Simulation summary

Al9 Mo1 Nb1 Ta1 in Fmm2, orthorhombic, Sn substituting for Al (next to 8 Al, 2 Mo and 2 Nb), 1/27 substitution / PBEsol / density of states N(E) averaged over approximately EF ± 0.4 eV: 0.377 states/eV per atom
Ni9 Sb2 Ta1 in P4/mmm, tetragonal / LDA / density of states N(E) averaged over approximately EF ± 0.4 eV: 0.661 states/eV per atom
Ta2Sn3S2Se8 in P3m1, neutral Se vacancy (site 6 of 8), 45-atom cell / HSE06+D3(BJ) / density of states N(E) averaged over approximately EF ± 0.4 eV: 0.261 states/eV per atom
CoPtNiSi3 in R3m, neutral Si vacancy (next to 1 Co, 3 Ni, 3 Pt and 3 Si), 24-atom cell / mBEEF / density of states N(E) averaged over approximately EF ± 0.4 eV: 0.477 states/eV per atom
Au1 Cu17 Pt3 Zn3 in C2, monoclinic / r2SCAN / density of states N(E) averaged over approximately EF ± 0.4 eV: 0.328 states/eV per atom
Pb5Se5S in C2/m / HSE06 / density of states N(E) averaged over approximately EF ± 0.4 eV: 0.435 states/eV per atom
Hf2Si (dihafnium silicide) in I4/mcm, tetragonal, Ta substituting for Hf, 1/16 substitution / r2SCAN+SOC / density of states N(E) averaged over approximately EF ± 0.4 eV: 0.386 states/eV per atom
MgAu2Bi in P4/mmm / r2SCAN (remark: doubtful) / density of states N(E) averaged over approximately EF ± 0.4 eV: 0.340 states/eV per atom
Co2 Mn1 in Fd-3m, cubic, Cr substituting for Mn, 1/8 substitution / MVS / density of states N(E) averaged over approximately EF ± 0.4 eV: 0.792 states/eV per atom / spin polarisation near the Fermi level: -59.17 % / net spin magnetic moment per cell: 58.02 Bohr magnetons / maximum site-projected spin moment: 3.625 Bohr magnetons
W2B (tungsten hemiboride) in I4/mcm, tetragonal / vdW-DF-cx / density of states N(E) averaged over approximately EF ± 0.4 eV: 0.546 states/eV per atom
Ba1 Pd1 Si1 in P2_13, cubic, Ga substituting for Si, 1/8 substitution / vdW-DF3-opt1 / density of states N(E) averaged over approximately EF ± 0.4 eV: 0.423 states/eV per atom
Ru4Rh3Ni in P-6m2, Fe substituting for Rh (next to 6 Rh and 6 Ru), 16.7% Fe / LDA (VWN) / density of states N(E) averaged over approximately EF ± 0.4 eV: 1.201 states/eV per atom
Bi4 Ni1 Pd1 Pt2 in P2/m, monoclinic / r2SCAN / density of states N(E) averaged over approximately EF ± 0.4 eV: 0.506 states/eV per atom / mixing enthalpy with respect to P-3m1 NiPtBi2 and P-3m1 PdPtBi2: 10.03 meV per atom
B1 indium(II) selenide, W substituting for In, 1/16 substitution / r2SCAN+SOC / density of states N(E) averaged over approximately EF ± 0.4 eV: 0.371 states/eV per atom
B1 Ca1 Ru1 in P4/nmm, tetragonal, neutral missing Ru atom, 24-atom host supercell / rSCAN / density of states N(E) averaged over approximately EF ± 0.4 eV: 0.533 states/eV per atom
Mo6 Nb1 Ta1 Ti1 in Fmm2, orthorhombic, Hf substituting for Nb, 1/4 substitution / HSE06 / density of states N(E) averaged over approximately EF ± 0.4 eV: 0.593 states/eV per atom
Rh3 Ti4 in R-3, rhombohedral, neutral antisite Ti on the Rh sublattice, 28-atom host supercell / LDA / density of states N(E) averaged over approximately EF ± 0.4 eV: 1.056 states/eV per atom
La3Ni2O6 in I4/mmm / r2SCAN / density of states N(E) averaged over approximately EF ± 0.4 eV: 0.194 states/eV per atom
NbRh3 in Pm-3m, Si substituting for Rh, 8.33% Si / HSE06 / density of states N(E) averaged over approximately EF ± 0.4 eV: 0.321 states/eV per atom
B1 In1 Zr3 in Pm-3m, cubic, C substituting for B, 25% C doping / r2SCAN+SOC / density of states N(E) averaged over approximately EF ± 0.4 eV: 0.511 states/eV per atom
Hg1 Pb3 Sn2 Te6 in Pm, monoclinic, Bi substituting for Pb (site 2 of 3), 1/6 substitution / r2SCAN / density of states N(E) averaged over approximately EF ± 0.4 eV: 0.209 states/eV per atom
Ca4Rh4SnSi2GeN4 in Pm / HSE03 / density of states N(E) averaged over approximately EF ± 0.4 eV: 0.165 states/eV per atom / mixing enthalpy with respect to P21/m Ca2Rh2SiGeN2 and P21/m Ca2Rh2SnSiN2: 3.855 meV per atom
Mg1 Sc5 Se6 in C2/m, monoclinic / r2SCAN / density of states N(E) averaged over approximately EF ± 0.4 eV: 0.546 states/eV per atom
Ir1 Pt4 Rh5 in P4/mmm, tetragonal, Au substituting for Rh (site 1 of 3), 5% Au doping / r2SCAN / density of states N(E) averaged over approximately EF ± 0.4 eV: 1.427 states/eV per atom
As2 In3 Sb1 in P-3m1, trigonal, neutral antisite As on the In sublattice (next to 6 As), 24-atom host supercell / r2SCAN / density of states N(E) averaged over approximately EF ± 0.4 eV: 0.402 states/eV per atom
Ni1 Sb2 Y6 in P-62m, hexagonal, neutral Y self-interstitial, 27-atom host supercell / PBEsol / density of states N(E) averaged over approximately EF ± 0.4 eV: 1.043 states/eV per atom / maximum site-projected spin moment: 0.000 Bohr magnetons
Fe1 Nb1 Rh6 in P4/mmm, tetragonal, neutral antisite Fe on the Nb sublattice, 32-atom host supercell / PBEsol / density of states N(E) averaged over approximately EF ± 0.4 eV: 0.951 states/eV per atom / spin polarisation near the Fermi level: 13.01 % / net spin magnetic moment per cell: 17.71 Bohr magnetons / maximum site-projected spin moment: 3.039 Bohr magnetons
Se8 Ta1 W3 in Imm2, orthorhombic, neutral antisite Ta on the W sublattice (site 2 of 2), 24-atom host supercell / SOGGA / density of states N(E) averaged over approximately EF ± 0.4 eV: 0.334 states/eV per atom
Mo4 Nb2 Ta1 W4 in C2/m, monoclinic / PBEsol / density of states N(E) averaged over approximately EF ± 0.4 eV: 0.462 states/eV per atom / mixing enthalpy with respect to C2/m TaNb2W8 and C2/m TaNb2Mo8: -11.19 meV per atom
MgScRhPt in F-43m, neutral Pt vacancy, 32-atom cell / v2-sregTM / density of states N(E) averaged over approximately EF ± 0.4 eV: 0.454 states/eV per atom
Co6 Fe5 Mn1 in C2/m, monoclinic / HSEsol / density of states N(E) averaged over approximately EF ± 0.4 eV: 0.123 states/eV per atom / spin polarisation near the Fermi level: 83.87 % / maximum site-projected spin moment: 3.580 Bohr magnetons
Ca2 Ge3 In1 Ir4 in C222, orthorhombic, Pt substituting for Ir (site 1 of 3), 1/12 substitution / TASK / density of states N(E) averaged over approximately EF ± 0.4 eV: 0.378 states/eV per atom